formula	functional	remark	result
Im3̄m Mo (110)/Ama2 Sr₂GeSe₄ (100)	r2SCAN+rVV10	this method failed a lab check: work of separation	ideal work of separation (W_sep) 1.80 J/m2
Pnma YScO₃ (110)/Pbcm PbO (100)	r2SCAN+rVV10	-	ideal work of separation (W_sep) 0.47 J/m2; minimum distance across the interface d_min 2.49 Å; dipole-induced potential shift at the interface -0.08 eV
Im3̄m Cs (110)/Pm3̄m LaZn (110)	r2SCAN+rVV10	-	ideal work of separation (W_sep) 0.57 J/m2; minimum distance across the interface d_min 3.67 Å; V_CPD -1.03 eV
Fm3̄m Mg₂Sn (110)/C2/c ZrMo₂O₈ (001)	r2SCAN+rVV10	-	ideal work of separation (W_sep) 1.72 J/m2; minimum distance across the interface d_min 1.89 Å; dipole-induced potential shift at the interface -1.29 eV
P63/mmc MoS2(0001) on Pbam Ca2SnO4(010)	r2SCAN+rVV10	-	ideal work of separation (W_sep) 0.57 J/m2; minimum distance across the interface d_min 3.11 Å; dipole-induced potential shift at the interface 0.80 eV
P3̄m1 Tm₂O₂S (0001)/Fddd InOF (011)	r2SCAN+rVV10	-	ideal work of separation (W_sep) 1.86 J/m2; minimum distance across the interface d_min 2.13 Å; dipole-induced potential shift at the interface -0.58 eV
Fm3̄m Au (111)/Pnma TlAgTe (001)	r2SCAN+rVV10	this method failed a lab check: work of separation	ideal work of separation (W_sep) 1.14 J/m2
Pa3̄ RuS₂ (100)/P3̄m1 La₂O₂S (011̄1)	r2SCAN+rVV10	-	ideal work of separation (W_sep) 0.77 J/m2; minimum distance across the interface d_min 2.32 Å; dipole-induced potential shift at the interface 0.99 eV
P63/mmc NbSe2(0001) on Pm-3m LaB6(111)	r2SCAN+rVV10	-	ideal work of separation (W_sep) 0.86 J/m2; minimum distance across the interface d_min 2.33 Å; V_CPD 1.82 eV
Fm3̄m Cs₂PtCl₆ (111)/P6₃/mmc InSe (0001)	r2SCAN+rVV10	-	ideal work of separation (W_sep) 0.20 J/m2; minimum distance across the interface d_min 3.55 Å; dipole-induced potential shift at the interface -0.29 eV
I4̄2d ZnGeAs₂ (110)/I4̄2d CuAlSe₂ (110)	r2SCAN+rVV10	-	ideal work of adhesion 1.37 J/m2; closest atomic contact across the interface 2.33 Å; dipole-induced energy shift at the interface -0.02 eV
Fm-3m LaSe(100) on P6222 NbGe2(0001)	r2SCAN+rVV10	-	ideal work of separation (W_sep) 2.07 J/m2; minimum distance across the interface d_min 2.82 Å; V_CPD -1.95 eV